Computed values

We ran r2SCAN on an O atom (bonded to 2 In and 1 Ga; 3.26 Å from the defect) at an O vacancy (charge +2; the missing O was bonded to 2 In and 1 Zn; nearest metals In at 2.2 Å, Zn at 2.4 Å, In at 2.4 Å, In at 3.1 Å and Zn at 3.2 Å) in amorphous In-Ga-Zn oxide (In:Ga:Zn = 2:1:1) (remark: such values missed their lab check; a learned potential made the glass) and found that its quadrupole coupling C_Q of ¹⁷O is 5.49 MHz and its field-gradient asymmetry η is 0.32.
We ran r2SCAN on substitutional Cl on the Al site at the Σ5(310)[001] symmetric tilt grain boundary of CsCl-type RuAl (solute coverage 3.55 atoms/nm²) and found that its shortest Cl-Ru distance is 2.38 Å, its shortest Cl-Al distance is 2.57 Å, its Bader charge of the Cl solute is -0.68 e and its expansion normal to the boundary, relative to the clean one is 0.13 Å.
We ran scalar-relativistic Hartree-Fock on a single gas-phase pair of neutral Cs and Hg atoms (energies in the center-of-mass system, collision at zero impact parameter, lowest state found) (remark: not checked against measurements) and found that its distance of closest approach (at 1000 eV) is 0.789 Å and its distance of closest approach (at 3000 eV) is 0.578 Å.
When an Ge atom inserted into amorphous Ta$_{36}$Si$_{14}$N$_{50}$ (starting positions at the largest voids, after relaxation, mean over sites) is calculated with r2SCAN (remark: not checked against measurements; a learned potential made the glass; the glass settled further at some sites), the solution energy (against bulk Ge) is 1.28 eV.
When a surface Si atom (bonded to H and 2 Si, and to N of the adsorbate; 0.1 Å above the adsorbate-free surface's top heavy atom) beside reacted Co(CO)3(NO) (inserted into a surface Si-Si bond) on Si(100)-(2×1), with one H on each dimer atom (coverage 0.85 per nm²) is calculated with r²SCAN ΔSCF on r²SCAN+rVV10 geometries (remark: its lab check passed, but had no case like this; other products may be lower), the core-level Si 2p3/2 binding energy (from the vacuum level of the adsorbate-free surface, calibrated to one measured line) is 104.63 eV, the core-level Si 2p3/2 binding-energy shift (relative to the substrate's own line) is 0.78 eV, the initial-state part of the Si 2p3/2 shift (relative to the substrate's own line) is 0.32 eV and the final-state (screening) part of the Si 2p3/2 shift (relative to the substrate's own line) is 0.46 eV.
When a surface O atom (bonded to H and Al, and to Al of the adsorbate; donating 2 H bonds to O; 0.2 Å above the adsorbate-free surface's top heavy atom) beside intact adsorbed AlMeCl2 on hydroxyl-terminated α-Al$_2$O$_3$(0001) at a bridging OH coverage of 15.3 nm⁻² (surface concentration Γ = 0.73 nm⁻²) is calculated with PBEsol ΔSCF on r²SCAN+rVV10 geometries (remark: its lab check passed, but had no case like this), the core-level O 1s binding energy (from the vacuum level of the adsorbate-free surface, calibrated to one measured line) is 536.58 eV and the core-level O 1s binding-energy shift (relative to the substrate's own line) is 2.24 eV.
When the reaction O(surface) + Br2(g) → 2 Br(surface) + 1/2 O2(g) on originally adsorbate-free bixbyite In$_2$O$_3$(111) following oxygen-to-bromine exchange (3.4 O removed per nm², 2 Br added per O removed) (periodic surface cell, 1.78 nm² in area) is calculated with rev-vdW-DF2//r²SCAN+rVV10 (remark: not checked against measurements; a rebuilt layer, which a real surface needn't reach), the mean reaction energy (from zero up to this coverage) is -0.79 eV.
When HfCl4 adsorbed on a full inhibitor layer of methanesulfonic acid (bound by MeSO3H → CH3SO3* + ½ H2; 5.7 per nm²) on clean Ru(0001) surface (1.57 nm² of surface per supercell) is calculated with transition-state theory on optB88-vdW//r²SCAN+rVV10 (remark: not checked against measurements; with estimated vibrations), the Arrhenius activation energy of molecular desorption (250 °C) is 1.52 eV, the log10 of the rate constant of molecular desorption in s⁻¹ (150 °C) is -1.1, the log10 of the rate constant of molecular desorption in s⁻¹ (250 °C) is 2.4 and the log10 of the rate constant of molecular desorption in s⁻¹ (350 °C) is 4.7.
When the reaction HCl(g) → HCl(surface, split or whole) on hydroxylated monoclinic HfO2(001), with 7.6 bridging OH per nm², after adsorbing 7.6 HCl per nm² (1.05 nm² cell) is calculated with r²SCAN+rVV10 (remark: not checked against measurements), the mean reaction energy (from zero up to this coverage) is -1.01 eV and the mean reaction energy (from 5.7 per nm² up to this coverage) is -0.39 eV.
We ran rev-vdW-DF2 on the CH$_3$NC adsorbate on the Al/Co-terminated CoAl(110) facet and found that its net Bader charge on the adsorbate is -0.65 e, its work function change on adsorption (one adsorbate per 0.91 nm²) is -0.82 eV and its highest harmonic wavenumber of the adsorbate is 3019 cm-1.
We ran a collision-limit estimate on ωB97M-V//PBE0-D3(BJ) on the gas-phase reaction InEt3 → InEt2 + Et (remark: not checked against measurements) and found that its log10 of an upper bound on the high-pressure rate constant in s⁻¹ (200 °C) is -6.8, its log10 of an upper bound on the high-pressure rate constant in s⁻¹ (300 °C) is -2.1 and its log10 of an upper bound on the high-pressure rate constant in s⁻¹ (400 °C) is 1.2.
When the reaction thiophene → C4H3S* + H* (by C-H scission) on bare W(110) (1.13 nm² cell) is calculated with r²SCAN+rVV10, the C-H distance at the transition state (a bond that the reaction breaks) is 1.56 Å and the lower bound on the transition state's imaginary frequency is 1191 cm-1.
We ran HSE06 ΔSCF on r²SCAN geometries on Mg on Hf's site next to N on O's site in HfZrO4 [Pc] (polar orthorhombic phase, Hf and Zr in alternate (001) planes, charge -1, on the O site with 2 Hf at 2.04 to 2.14 Å and 1 Zr at 2.17 Å, atom: N with 1 O at 1.52 Å, 1 Hf at 2.11 Å, 2 Zr at 2.19 to 2.69 Å and 1 Mg at 2.27 Å, part of the defect) (remark: such values missed their lab check) and found that its core-level N 1s binding-energy shift (relative to N on O's site at charge -1) is 1.96 eV.
When an O atom occupying a F lattice site in rutile MgF$_2$ [P4$_2$/mnm, tetragonal] is calculated with HSE06 (remark: the carriers may be the host's own; a charge may not be stable; not checked against measurements), the highest stable charge is 1 e.
We ran r²SCAN-D4//ωB97X-D3(BJ) on the gas-phase dissociation GaH2(OEt) → GaH(OEt) + H (remark: not checked against measurements) and found that its bond dissociation energy at 0 K is 3.24 eV.
We ran transition-state theory on rev-vdW-DF2//r²SCAN+rVV10 on the etch step (*N)2ZrF2 + H2O(g) → (*N)ZrF2(OH) + *NH (H2O breaking the Zr-N back bond; once the site has reacted with 1 HF; Zr in place of the reacting Si atom; the site also has a dative bond to *NH; the site also has a dative bond to *NH2) on β-Si$_3$N$_4$(0001) with NH$_2$ and NH coverages of 6.0 and 6.0 nm⁻² (simulation box with 1.50 nm² in-plane area) (remark: r2SCAN+rVV10 missed its lab check on barriers) and found that its log10 of the rate of crossing the barrier in s⁻¹ (from the gas at 1 Torr, per free site, 25 °C) is -10.5, its log10 of the rate of crossing the barrier in s⁻¹ (from the gas at 1 Torr, per free site, 250 °C) is -5.4, its log10 of the rate of crossing the barrier in s⁻¹ (from the gas at 1 Torr, per free site, 600 °C) is -2.5, its log10 of the rate constant of crossing the barrier in s⁻¹ (from the adsorbed state, 25 °C) is -9.0, its log10 of the rate constant of crossing the barrier in s⁻¹ (from the adsorbed state, 250 °C) is -0.2 and its log10 of the rate constant of crossing the barrier in s⁻¹ (from the adsorbed state, 600 °C) is 4.5.